DFT results

formula	system	functional	remark	dissociation energy at 0 K [eV]
gas-phase ZrCl₃Br fragmenting into ZrCl₂Br and atomic chlorine	-	CCSD(T)//ωB97X-D3(BJ)	not checked against measurements	4.88
the gas-phase dissociation ScH2 → ScH + H	-	CCSD(T)//ωB97X-D3(BJ)	not checked against measurements; a ground state's spin is unsure	2.68
the gas-phase dissociation CH2SH → HSCH + H	parent molecule: sulfanylmethyl radical	PBE0-D3(BJ)//ωB97X-D3(BJ)	not checked against measurements	3.86
the gas-phase dissociation SbOF3 → SbOF2 + F	-	r2SCAN-D4//ωB97X-D3(BJ)	not checked against measurements	3.65
the gas-phase dissociation TaCl3(OiPr) → TaCl2(OiPr) + Cl	-	ωB97M-V//ωB97X-D3(BJ)	not checked against measurements; spin-contaminated	4.24
gas-phase dissociation Ru(allyl)I(CO)2 → Ru(allyl)I(CO) + CO	-	B2GP-PLYP-D3(BJ)//ωB97X-D3(BJ)	not checked against measurements	1.32
the gas-phase dissociation ZnMe2(NHMe2) → ZnMe(NHMe2) + CH3	-	r2SCAN-D4//ωB97X-D3(BJ)	not checked against measurements	2.94
gas-phase BH₂Br fragmenting into BHBr and atomic hydrogen	-	B2GP-PLYP-D3(BJ)//ωB97X-D3(BJ)	not checked against measurements	4.36
SnF(OH)₂(g) dissociating to SnF(OH)(g) and OH(g)	-	B2GP-PLYP-D3(BJ)//ωB97X-D3(BJ)	not checked against measurements	1.59
In(SiH₃)₂(g) dissociating to In(SiH₃)(g) and SiH₃(g)	-	ωB97M-V//ωB97X-D3(BJ)	not checked against measurements	1.30
gas-phase dissociation B(NMe2)2 → B(NMe2) + NMe2	-	ωB97M-V//ωB97X-D3(BJ)	not checked against measurements	3.15
the gas-phase dissociation GaH2(NMe2) → GaH2 + NMe2	-	CCSD(T)//ωB97X-D3(BJ)	not checked against measurements	3.57
gas-phase TiClBr fragmenting into TiCl and atomic bromine	-	B2GP-PLYP-D3(BJ)//ωB97X-D3(BJ)	not checked against measurements	4.44
gas-phase dissociation RuCp(allyl)(CO) → Ru(allyl)(CO) + Cp	-	B2GP-PLYP-D3(BJ)//ωB97X-D3(BJ)	not checked against measurements	4.69
gas-phase dissociation CuCl(SMe2) → Cu(SMe2) + Cl	-	PBE0-D3(BJ)//ωB97X-D3(BJ)	not checked against measurements	4.89
gas-phase dissociation InCl(NMe2)2 → InCl(NMe2) + NMe2	-	ωB97M-V//ωB97X-D3(BJ)	not checked against measurements	2.21
the gas-phase dissociation ScMe3 → ScMe2 + CH3	-	B2GP-PLYP-D3(BJ)//ωB97X-D3(BJ)	not checked against measurements	2.87
gas-phase RuH₂(PF₃)₄ fragmenting into RuH(PF₃)₄ and atomic hydrogen	-	r2SCAN-D4//ωB97X-D3(BJ)	not checked against measurements	3.11
gas-phase OsF₄ fragmenting into OsF₃ and atomic fluorine	-	CCSD(T)//ωB97X-D3(BJ)	not checked against measurements; a ground state's spin is unsure	4.31
the gas-phase dissociation Ru(allyl)I → Ru(allyl) + I	-	ωB97M-V//ωB97X-D3(BJ)	not checked against measurements	2.88
gas-phase dissociation HfMe3 → HfMe2 + CH3	-	B2GP-PLYP-D3(BJ)//ωB97X-D3(BJ)	not checked against measurements; the spin-orbit correction may lower a closed shell slightly too much	3.05
the gas-phase dissociation SnMe(vinyl) → SnMe + C2H3	-	CCSD(T)//ωB97X-D3(BJ)	not checked against measurements	2.80
gas-phase dissociation SiMeI2 → SiMeI + I	-	r2SCAN-D4//ωB97X-D3(BJ)	not checked against measurements	2.24
gas-phase WH₂Cl fragmenting into WH₂ and atomic chlorine	-	CCSD(T)//ωB97X-D3(BJ)	not checked against measurements	4.41